AgIr2Mg8 [C2/m, no. 12]; DFT (r2SCAN); plasma frequency: 4.74 eV; rms Fermi velocity: 6.91 ×10⁵ m/s; resistivity times mean free path: 16.1 ×10⁻¹⁶ Ω m²; lowest plasma frequency: 4.42 eV; highest plasma frequency: 5.05 eV; resistivity times mean free path along best axis: 14.1 ×10⁻¹⁶ Ω m²
CoRhTi2 [P4/mmm, no. 123]; DFT (r2SCAN); plasma frequency: 3.50 eV; rms Fermi velocity: 3.19 ×10⁵ m/s; resistivity times mean free path: 13.8 ×10⁻¹⁶ Ω m²; lowest plasma frequency: 2.44 eV; highest plasma frequency: 3.93 eV; resistivity times mean free path along best axis: 11.1 ×10⁻¹⁶ Ω m²
Au6InSb2Sr [Cmcm, no. 63]; DFT (r2SCAN); plasma frequency: 3.67 eV; rms Fermi velocity: 7.48 ×10⁵ m/s; resistivity times mean free path: 28.6 ×10⁻¹⁶ Ω m²; lowest plasma frequency: 2.17 eV; highest plasma frequency: 4.96 eV; resistivity times mean free path along best axis: 17.1 ×10⁻¹⁶ Ω m²
Ge2Pd4Sr3 [C2/m, no. 12]; DFT (r2SCAN); plasma frequency: 3.17 eV; rms Fermi velocity: 4.31 ×10⁵ m/s; resistivity times mean free path: 22.7 ×10⁻¹⁶ Ω m²; lowest plasma frequency: 1.73 eV; highest plasma frequency: 4.01 eV; resistivity times mean free path along best axis: 14.6 ×10⁻¹⁶ Ω m²
Al3Ba2Ga [Pmm2, no. 25]; DFT (r2SCAN); plasma frequency: 1.60 eV; rms Fermi velocity: 2.64 ×10⁵ m/s; resistivity times mean free path: 60.9 ×10⁻¹⁶ Ω m²; lowest plasma frequency: 0.89 eV; highest plasma frequency: 1.88 eV; resistivity times mean free path along best axis: 44.7 ×10⁻¹⁶ Ω m²
ScIn4 [I4/m]; DFT (r2SCAN); plasma frequency: 5.66 eV; rms Fermi velocity: 6.36 ×10⁵ m/s; resistivity times mean free path: 10.6 ×10⁻¹⁶ Ω m²; lowest plasma frequency: 5.38 eV; highest plasma frequency: 5.80 eV; resistivity times mean free path along best axis: 10.2 ×10⁻¹⁶ Ω m²
B6Nb2Ta2Ti [Cmmm, no. 65]; DFT (r2SCAN); plasma frequency: 4.27 eV; rms Fermi velocity: 6.07 ×10⁵ m/s; resistivity times mean free path: 17.3 ×10⁻¹⁶ Ω m²; lowest plasma frequency: 4.07 eV; highest plasma frequency: 4.63 eV; resistivity times mean free path along best axis: 14.7 ×10⁻¹⁶ Ω m²
AgLa2Rh [R3m, no. 160]; DFT (r2SCAN); plasma frequency: 2.50 eV; rms Fermi velocity: 3.86 ×10⁵ m/s; resistivity times mean free path: 32.4 ×10⁻¹⁶ Ω m²; lowest plasma frequency: 2.30 eV; highest plasma frequency: 2.60 eV; resistivity times mean free path along best axis: 30.9 ×10⁻¹⁶ Ω m²
Nb5TaTi2 [I4/mmm, no. 139]; DFT (r2SCAN); plasma frequency: 5.66 eV; rms Fermi velocity: 4.15 ×10⁵ m/s; resistivity times mean free path: 7.00 ×10⁻¹⁶ Ω m²; lowest plasma frequency: 5.15 eV; highest plasma frequency: 6.55 eV; resistivity times mean free path along best axis: 5.06 ×10⁻¹⁶ Ω m²
LiPa5Se8 [I-4, no. 82]; DFT (r2SCAN); plasma frequency: 0.61 eV; rms Fermi velocity: 0.92 ×10⁵ m/s; resistivity times mean free path: 148 ×10⁻¹⁶ Ω m²; lowest plasma frequency: 0.60 eV; highest plasma frequency: 0.61 eV; resistivity times mean free path along best axis: 141 ×10⁻¹⁶ Ω m²
Fe4Hf5In [P4/mmm, no. 123]; DFT (r2SCAN); plasma frequency: 2.86 eV; rms Fermi velocity: 3.36 ×10⁵ m/s; resistivity times mean free path: 22.1 ×10⁻¹⁶ Ω m²; lowest plasma frequency: 2.38 eV; highest plasma frequency: 3.07 eV; resistivity times mean free path along best axis: 19.1 ×10⁻¹⁶ Ω m²
C3Cu3Mn4Sc2 [C2/c, no. 15]; DFT (r2SCAN); plasma frequency: 1.59 eV; rms Fermi velocity: 1.52 ×10⁵ m/s; resistivity times mean free path: 31.2 ×10⁻¹⁶ Ω m²; lowest plasma frequency: 1.06 eV; highest plasma frequency: 1.82 eV; resistivity times mean free path along best axis: 23.2 ×10⁻¹⁶ Ω m²
K2SrIn7 [Cmcm]; DFT (r2SCAN); plasma frequency: 2.58 eV; rms Fermi velocity: 5.53 ×10⁵ m/s; resistivity times mean free path: 42.9 ×10⁻¹⁶ Ω m²; lowest plasma frequency: 2.36 eV; highest plasma frequency: 2.90 eV; resistivity times mean free path along best axis: 34.1 ×10⁻¹⁶ Ω m²
Co3Pt [I4/mmm]; DFT (r2SCAN); plasma frequency: 5.93 eV; rms Fermi velocity: 4.28 ×10⁵ m/s; resistivity times mean free path: 8.28 ×10⁻¹⁶ Ω m²; lowest plasma frequency: 5.88 eV; highest plasma frequency: 5.96 eV; resistivity times mean free path along best axis: 7.79 ×10⁻¹⁶ Ω m²
Ga8RhZr2 [P4/mmm, no. 123]; DFT (r2SCAN); plasma frequency: 5.20 eV; rms Fermi velocity: 7.52 ×10⁵ m/s; resistivity times mean free path: 14.5 ×10⁻¹⁶ Ω m²; lowest plasma frequency: 3.75 eV; highest plasma frequency: 5.79 eV; resistivity times mean free path along best axis: 11.8 ×10⁻¹⁶ Ω m²
Pt8SrY3 [P3m1, no. 156]; DFT (r2SCAN); plasma frequency: 2.85 eV; rms Fermi velocity: 3.32 ×10⁵ m/s; resistivity times mean free path: 21.7 ×10⁻¹⁶ Ω m²; lowest plasma frequency: 2.74 eV; highest plasma frequency: 3.06 eV; resistivity times mean free path along best axis: 19.1 ×10⁻¹⁶ Ω m²
Ca2IrSr [Pnma, no. 62]; DFT (r2SCAN); plasma frequency: 2.35 eV; rms Fermi velocity: 3.47 ×10⁵ m/s; resistivity times mean free path: 32.6 ×10⁻¹⁶ Ω m²; lowest plasma frequency: 1.88 eV; highest plasma frequency: 2.72 eV; resistivity times mean free path along best axis: 24.8 ×10⁻¹⁶ Ω m²
Mg8PdSn2 [Immm, no. 71]; DFT (r2SCAN); plasma frequency: 4.37 eV; rms Fermi velocity: 7.35 ×10⁵ m/s; resistivity times mean free path: 20.1 ×10⁻¹⁶ Ω m²; lowest plasma frequency: 3.65 eV; highest plasma frequency: 5.20 eV; resistivity times mean free path along best axis: 15.2 ×10⁻¹⁶ Ω m²
AlCr8Nb3 [R3m, no. 160]; DFT (r2SCAN); plasma frequency: 3.26 eV; rms Fermi velocity: 3.18 ×10⁵ m/s; resistivity times mean free path: 16.1 ×10⁻¹⁶ Ω m²; lowest plasma frequency: 2.87 eV; highest plasma frequency: 3.44 eV; resistivity times mean free path along best axis: 14.3 ×10⁻¹⁶ Ω m²
Ge2Ho2Rh [C2/m, no. 12]; DFT (r2SCAN); plasma frequency: 2.87 eV; rms Fermi velocity: 4.02 ×10⁵ m/s; resistivity times mean free path: 26.3 ×10⁻¹⁶ Ω m²; lowest plasma frequency: 2.28 eV; highest plasma frequency: 3.51 eV; resistivity times mean free path along best axis: 20.4 ×10⁻¹⁶ Ω m²
Au3Ba4Ge [Pmm2, no. 25]; DFT (r2SCAN); plasma frequency: 2.65 eV; rms Fermi velocity: 3.88 ×10⁵ m/s; resistivity times mean free path: 28.8 ×10⁻¹⁶ Ω m²; lowest plasma frequency: 1.46 eV; highest plasma frequency: 3.22 eV; resistivity times mean free path along best axis: 20.2 ×10⁻¹⁶ Ω m²
Cu2Ge4TiZr [P4mm, no. 99]; DFT (r2SCAN); plasma frequency: 4.09 eV; rms Fermi velocity: 4.72 ×10⁵ m/s; resistivity times mean free path: 14.9 ×10⁻¹⁶ Ω m²; lowest plasma frequency: 3.35 eV; highest plasma frequency: 4.42 eV; resistivity times mean free path along best axis: 13.1 ×10⁻¹⁶ Ω m²
Ca7Pt4Sn13 [P4/m, no. 83]; DFT (r2SCAN); plasma frequency: 2.58 eV; rms Fermi velocity: 3.84 ×10⁵ m/s; resistivity times mean free path: 30.8 ×10⁻¹⁶ Ω m²; lowest plasma frequency: 1.97 eV; highest plasma frequency: 3.49 eV; resistivity times mean free path along best axis: 17.8 ×10⁻¹⁶ Ω m²
AlMn4Ta [F-43m, no. 216]; DFT (r2SCAN); plasma frequency: 2.59 eV; rms Fermi velocity: 2.11 ×10⁵ m/s; resistivity times mean free path: 16.6 ×10⁻¹⁶ Ω m²
NiIr [C2/m]; DFT (r2SCAN); plasma frequency: 5.57 eV; rms Fermi velocity: 3.68 ×10⁵ m/s; resistivity times mean free path: 6.54 ×10⁻¹⁶ Ω m²; lowest plasma frequency: 3.89 eV; highest plasma frequency: 6.49 eV; resistivity times mean free path along best axis: 5.34 ×10⁻¹⁶ Ω m²
Al4Ge2Sr3 [P-62m, no. 189]; DFT (r2SCAN); plasma frequency: 3.46 eV; rms Fermi velocity: 5.51 ×10⁵ m/s; resistivity times mean free path: 24.3 ×10⁻¹⁶ Ω m²; lowest plasma frequency: 2.99 eV; highest plasma frequency: 4.25 eV; resistivity times mean free path along best axis: 16.4 ×10⁻¹⁶ Ω m²
Hf5Ru4Zn [P4/mmm, no. 123]; DFT (r2SCAN); plasma frequency: 2.52 eV; rms Fermi velocity: 5.22 ×10⁵ m/s; resistivity times mean free path: 43.9 ×10⁻¹⁶ Ω m²; lowest plasma frequency: 1.85 eV; highest plasma frequency: 2.80 eV; resistivity times mean free path along best axis: 37.8 ×10⁻¹⁶ Ω m²
V6P2N [C2/m]; DFT (r2SCAN); plasma frequency: 3.33 eV; rms Fermi velocity: 2.97 ×10⁵ m/s; resistivity times mean free path: 13.9 ×10⁻¹⁶ Ω m²; lowest plasma frequency: 3.01 eV; highest plasma frequency: 3.49 eV; resistivity times mean free path along best axis: 12.2 ×10⁻¹⁶ Ω m²
Ag2Ca3In [P4/mmm, no. 123]; DFT (r2SCAN); plasma frequency: 5.38 eV; rms Fermi velocity: 7.00 ×10⁵ m/s; resistivity times mean free path: 13.9 ×10⁻¹⁶ Ω m²; lowest plasma frequency: 4.32 eV; highest plasma frequency: 5.84 eV; resistivity times mean free path along best axis: 11.6 ×10⁻¹⁶ Ω m²
CaPd2Al [R-3m]; DFT (r2SCAN); plasma frequency: 6.59 eV; rms Fermi velocity: 9.06 ×10⁵ m/s; resistivity times mean free path: 10.5 ×10⁻¹⁶ Ω m²; lowest plasma frequency: 5.00 eV; highest plasma frequency: 7.25 eV; resistivity times mean free path along best axis: 8.80 ×10⁻¹⁶ Ω m²
La6ZnGa5 [Immm]; DFT (r2SCAN); plasma frequency: 2.91 eV; rms Fermi velocity: 3.53 ×10⁵ m/s; resistivity times mean free path: 24.0 ×10⁻¹⁶ Ω m²; lowest plasma frequency: 2.86 eV; highest plasma frequency: 2.95 eV; resistivity times mean free path along best axis: 23.1 ×10⁻¹⁶ Ω m²
Ge3Pd2RuSc3 [Amm2, no. 38]; DFT (r2SCAN); plasma frequency: 3.53 eV; rms Fermi velocity: 4.23 ×10⁵ m/s; resistivity times mean free path: 17.9 ×10⁻¹⁶ Ω m²; lowest plasma frequency: 1.79 eV; highest plasma frequency: 5.14 eV; resistivity times mean free path along best axis: 9.45 ×10⁻¹⁶ Ω m²